With r²SCAN, we obtain for Ca$_2$Pt$_2$Al$_3$Sn in #8 an unscreened Drude plasma energy of 4.39 eV, a minimum Drude plasma frequency over polarization directions of 3.89 eV, an energy of the lowest plasmon mode of 14.48 eV, a solar-weighted absorptance of an optically thick sample of 43 %, a light transmittance τ$_v$ of a 10 nm layer of 30 % and an energy width ΔE of the hyperbolic window of 0.00 eV.
With r²SCAN, we obtain for Mg$_6$In$_2$N in #123 a (ρλ)_max (worst transport axis) of 16.9 ×10⁻¹⁶ Ω m².
With r²SCAN, we obtain for ScHf$_4$In in #65 an EFG V$_{zz}$ (Sc) of -2.85 ×10²¹ V/m², an EFG asymmetry parameter η at the Sc site of 0.18, a magnitude of C$_Q$(Sc) of 15.2 MHz, a maximum scandium nuclear quadrupole resonance (NQR) frequency of 3.24 MHz, an EFG V$_{zz}$ (In) of 3.36 ×10²¹ V/m² and an EFG asymmetry parameter η at the In site of 0.36.
With r2SCAN shifted to the HSE06 gap, we obtain for manganese borohydride (Mn(BH$_4$)$_2$) in #142 a long-wavelength index of refraction of 1.71, an ε$_{inf}$ of 2.91, an index of refraction at 589 nm of 1.73, a static electronic birefringence of 0.022, a birefringence Δn at 589 nm of 0.024 and a V$_d$ of 40.
Calculations on ordered Cs$_{0.5}$Rb$_{1.5}$HgSn in #6 with r²SCAN yield an EFG V$_{zz}$ (Cs) of -3.81 ×10²¹ V/m², an EFG asymmetry parameter η at the Cs site of 0.03, a magnitude of C$_Q$(Cs) of 0.316 MHz and a maximum cesium nuclear quadrupole resonance (NQR) frequency of 0.068 MHz.
With r²SCAN, we obtain for ThTiSi3 in P63/mmc a mean Th Bader volume of 21.5 Å^3, a mean Ti Bader volume of 10.8 Å^3 and a mean Si Bader volume of 20.2 Å^3.
With r2SCAN+rVV10 shifted to the HSE06 gap, we obtain for LiScUSe$_4$ in #74 a long-wavelength index of refraction of 2.46, an ε$_{inf}$ of 6.03, an index of refraction at 589 nm of 2.79, a static electronic birefringence of 0.098, a birefringence Δn at 589 nm of 0.373 and an absorption threshold for vertical transitions at α = 1 μm⁻¹ of 2.08 eV.
Calculations on K3Cr(OH)6 in R-3c with r2SCAN+U yield a bulk elastic modulus of 32 GPa.
Calculations on VRu$_2$Rh in #123 with r²SCAN yield a vanadium 3d density of states at the Fermi energy per eV per vanadium atom of 0.76, a ruthenium 4d density of states at the Fermi energy per eV per ruthenium atom of 1.00 and a rhodium 4d density of states at the Fermi energy per eV per rhodium atom of 0.54.
Calculations on C$_8$H$_{10}$Br$_2$CdN$_6$O$_2$ in #2 with r2SCAN+rVV10 yield a ΔE$_f$ of -0.38 eV/atom.
With HSE, we obtain for Li$_4$Pa$_3$S$_8$ in #5 a computed bandgap of 1.96 eV.
With r²SCAN, we obtain for Zr$_4$C$_2$SbSe in #187 a mean Zr Bader volume of 13.5 Å^3, a mean C Bader volume of 15.6 Å^3, a mean Sb Bader volume of 29.1 Å^3 and a mean Se Bader volume of 24.1 Å^3.
With r²SCAN, we obtain for AuSn5As4 in I4/mmm an average Bader charge of Au of -0.76 e, an average Bader charge of Sn of 0.74 e and an average Bader charge of As of -0.74 e.
Calculations on Nb$_2$MnCo$_3$ in #166 with r²SCAN yield a (ρλ)_max (worst transport axis) of 24.1 ×10⁻¹⁶ Ω m².
With r²SCAN, we obtain for magnesium sulfide (MgS) in #160 a Pugh's ductility index (B/G) of 2.83, a longitudinal sound velocity of 6.53 km s⁻¹, a transverse wave speed c$_T$ of 3.20 km s⁻¹, a mean sound speed of 3.60 km s⁻¹, a Θ$_D$ of 378 K and a κ$_{min}$ of 0.90 W/m·K.
With r²SCAN, we obtain for LaNi$_3$Cu$_9$ in #12 an average Bader charge of La of 1.53 e, an average Bader charge of Ni of -0.25 e and an average Bader charge of Cu of -0.09 e.